DFT results

Formula, Symmetry, Case, Functional, Result, lab value
α-RbN3, I4/mcm, -, HSE06, ΔEf -0.1 eV atom⁻¹, formation enthalpy -0.29 kJ/mol
LuAuBe, P63/mmc, -, r2SCAN, bulk elastic modulus 101 GPa, -
BaSn2S4, C2, -, r2SCAN, cell volume per atom 29 Å^3/atom, -
IrMnGe, No. 129, -, r2SCAN, cell volume per atom 16 Å^3/atom, -
rutile CoF₂, -, transition: Néel, "r²SCAN+U fit to orders, mean field", mean-field Néel temperature T_N from energy mapping 40 K, -
ScGaB₂O₆, No. 148, -, r2SCAN, ΔEf -2.8 eV atom⁻¹, -
ZnCdNI, No. 62, -, r2SCAN, density ρ 5.79 g/cm³; signed distance to the hull of all other phases (positive above) 52 meV per atom; atomization energy per atom 2.40 eV atom⁻¹, -
Cr₂CsF₆, No. 12, -, r²SCAN+U, transport spin polarization for the optimal current direction 0.0 %; maximum altermagnetic splitting ΔE_max 0.00 eV; average altermagnetic spin splitting 0.000 eV; stabilization energy of the best altermagnetic state over the best non-altermagnetic state -8.2 meV per magnetic atom, -
MnCs₂Br₄F₂, No. 12, -, r²SCAN+U, density ρ 3.90 g/cm³; signed distance to the hull of all other phases (positive above) 72 meV per atom, -
NaAlVO4, Cmc21, -, r2SCAN, density ρ 4.15 g/cm³; signed distance to the hull of all other phases (positive above) 78 meV per atom; atomization energy per atom 5.66 eV atom⁻¹, -
InAu₂BSe₄, No. 23, -, r²SCAN+rVV10, magnetic moment 0.0 μB/atom, -
LaK₃F₆, No. 164, -, r2SCAN, density ρ 3.33 g/cm³; signed distance to the hull of all other phases (positive above) 71 meV per atom; atomization energy per atom 4.69 eV atom⁻¹, -
CrAl₃O₆, No. 146, "double counting: following, kelvin: 1200", "PBEsol+DMFT at 1200 K, paramagnetic", "DMFT long-time local moment along one axis in the paramagnetic state, maximum over sites 2.9 μ_B; maximum root-mean-square z component of the instantaneous local moment in DMFT 3.08 μ_B", -
CdLu₃, No. 194, -, r2SCAN, bulk elastic modulus 53 GPa, -
YBCS, No. 71, -, r2SCAN, density ρ 4.25 g/cm³; signed distance to the hull of all other phases (positive above) 153 meV per atom; atomization energy per atom 6.32 eV atom⁻¹; total DOS at the Fermi energy 0.06 per eV per atom, -
B₄C, No. 8, -, PBE, bulk elastic modulus 238 GPa, B4C (R-3m): bulk modulus 255 GPa